Computed values

With PBEsol + non-self-consistent spin-orbit coupling on rescaled r²SCAN geometries, we obtain for tantalum nitride (Fm-3m, cubic) a DOS_bulk(EF) of 0.390 states/(eV atom).

With RPBE on rescaled r²SCAN geometries, we obtain for osmium monosilicide (Pm-3m, cubic) a DOS_bulk(EF) of 0.145 states/(eV atom).